Mn5Ni6Cu4Sb5 (I-4)
functional: DFT-r2SCAN
energy of formation: -0.08 eV/atom

LaIrB (P4/nmm)
functional: DFT-PBE
net moment: 0.00 μB/atom

GaAlO3 (R3c)
functional: DFT-r2SCAN
energy of formation: -2.68 eV/atom

CaMgCu2As2 (R-3m)
functional: HSE06 with spin-orbit coupling
calculated band gap: 0.26 eV

B9O (C2/m), start: r²SCAN
functional: GW (G0W0 from r²SCAN)
calculated band gap: 3.52 eV

Bi2CoRhO6 (C2/m)
functional: DFT-r2SCAN
net moment: 0.00 μB/atom

DyBi2O4Cl (P4/mmm)
functional: r²SCAN+rVV10
remark: 4f moments left out
net moment: 0.00 μB/atom

LiScSe2 (I-42d)
functional: DFT-r2SCAN
net moment: 0.00 μB/atom

SrZn2 (P6/mmm)
functional: DFT-r2SCAN
net moment: 0.00 μB/atom

Rb2NaInF6 (C2/c)
functional: DFT-r2SCAN
net moment: 0.00 μB/atom

PbHfO4 (I41/a)
functional: HSE06+D3
calculated band gap: 3.19 eV

thallium(I) sulfide (P31m)
functional: rev-vdW-DF2
energy of formation: -0.36 eV/atom
observed: Tl2S (R-3): formation enthalpy = -22.7 kcal/mol, or -0.328 eV/atom (298 K)